When C2H4O2SeS [Pc] is calculated with r2SCAN+D4, the shear modulus is 8 GPa and the Young's modulus of elasticity is 20 GPa.

We ran r2SCAN+U on monoclinic Li5Ni2Fe5O12 [C2, #5] and found that its shear modulus is 88 GPa and its Young's modulus of elasticity is 221 GPa.

We ran r2SCAN+rVV10 on LiPF6 [R-3] and found that its shear modulus is 26 GPa and its Young's modulus of elasticity is 61 GPa.

When rhombohedral Li4LaP2 [R-3m, #166] is calculated with DFT-r2SCAN, the shear modulus is 45 GPa and the Young's modulus of elasticity is 107 GPa.

We ran DFT-r2SCAN on delafossite AgAlO2 [R-3m, #166] and found that its shear modulus is 64 GPa and its Young's modulus of elasticity is 171 GPa.

When tetragonal CaPdSn3 [I4mm, #107] (NM calculation) is calculated with DFT-r2SCAN, the shear modulus is 14.1 GPa and the Young's modulus of elasticity is 39.3 GPa.

When triclinic AgTiF6 [P-1, #2] is calculated with DFT-r2SCAN, the shear modulus is 14 GPa and the Young's modulus of elasticity is 35 GPa.

When orthorhombic NaGe2N3 [Cmc2_1, #36] is calculated with DFT-r2SCAN, the shear modulus is 86 GPa and the Young's modulus of elasticity is 216 GPa.

When shandite-type Ni3Sn2S2 [R-3m, #166] is calculated with DFT-r2SCAN, the shear modulus is 40 GPa and the Young's modulus of elasticity is 103 GPa.

When orthorhombic W2CoB2 [Immm, #71] is calculated with DFT-r2SCAN, the shear modulus is 228 GPa and the Young's modulus of elasticity is 564 GPa.

When orthorhombic FeCo3Ge [Cmcm, #63] is calculated with DFT-r2SCAN, the shear modulus is 97 GPa and the Young's modulus of elasticity is 249 GPa.

We ran DFT-r2SCAN on monoclinic NiTi4S8 [C2/m, #12] and found that its shear modulus is 47 GPa and its Young's modulus of elasticity is 113 GPa.

We ran DFT-r2SCAN on CaAgPO4 [Cmcm] and found that its shear modulus is 42 GPa and its Young's modulus of elasticity is 112 GPa.

We ran r2SCAN+rVV10 on AgCuS [Cmcm] and found that its shear modulus is 17 GPa and its Young's modulus of elasticity is 47 GPa.

When K2HgGeTe4 [I-42m] is calculated with r2SCAN+rVV10, the shear modulus is 12 GPa and the Young's modulus of elasticity is 30 GPa.

We ran DFT-r2SCAN on Li2ZnSnS4 [Pc] and found that its shear modulus is 20 GPa and its Young's modulus of elasticity is 52 GPa.

We ran DFT-r2SCAN on hexagonal TcIr [P-6m2, #187] and found that its shear modulus is 210 GPa and its Young's modulus of elasticity is 527 GPa.

We ran DFT-r2SCAN on orthorhombic Y2MnS4 [Cmc2_1, #36] and found that its shear modulus is 35 GPa and its Young's modulus of elasticity is 92 GPa.

We ran DFT-r2SCAN on monoclinic LiAu3In [Cm, #8] and found that its shear modulus is 28 GPa and its Young's modulus of elasticity is 77 GPa.

We ran DFT-r2SCAN on tetragonal AgGaAl4S8 [P-42m, #111] and found that its shear modulus is 22 GPa and its Young's modulus of elasticity is 57.2 GPa.

When tetragonal ZnBeGe2N4 [I-4, #82] is calculated with DFT-r2SCAN, the shear modulus is 124.3 GPa and the Young's modulus of elasticity is 308 GPa.

When Ni4Au2Si7 [C2/m] is calculated with DFT-r2SCAN, the shear modulus is 73 GPa and the Young's modulus of elasticity is 191 GPa.

When tetragonal CuMg2InSe4 [I-42m, #121] is calculated with DFT-r2SCAN, the shear modulus is 20 GPa and the Young's modulus of elasticity is 53 GPa.

When orthorhombic Ra2GeS4 [Pnma, #62] is calculated with r2SCAN+rVV10, the shear modulus is 17 GPa and the Young's modulus of elasticity is 44 GPa.

When cubic GdFe2 [Fd-3m, #227] is calculated with DFT-PBEsol, the shear modulus is 40 GPa and the Young's modulus of elasticity is 107 GPa.

We ran DFT-r2SCAN on orthorhombic La3Co2Ga3 [Cmcm, #63] and found that its shear modulus is 27 GPa and its Young's modulus of elasticity is 69 GPa.

When monoclinic CsSrPO4 [P2_1/m, #11] is calculated with DFT-r2SCAN, the shear modulus is 7 GPa and the Young's modulus of elasticity is 21 GPa.

We ran DFT-r2SCAN on tetragonal TiFePt2 [P4/mmm, #123] and found that its shear modulus is 114 GPa and its Young's modulus of elasticity is 289 GPa.

When hexagonal Sc3Al [P6_3/mmc, #194] is calculated with DFT-r2SCAN, the shear modulus is 45 GPa and the Young's modulus of elasticity is 111 GPa.

We ran DFT-r2SCAN on monoclinic Sr2(CN2)Cl2 [C2/m, #12] and found that its shear modulus is 19 GPa and its Young's modulus of elasticity is 50 GPa.

When orthorhombic InAl2N3 [Cmc2_1, #36] is calculated with DFT-r2SCAN, the shear modulus is 102 GPa and the Young's modulus of elasticity is 258 GPa.

When rutile-type OsO2 is calculated with DFT-r2SCAN, the shear modulus is 109 GPa and the Young's modulus of elasticity is 292 GPa.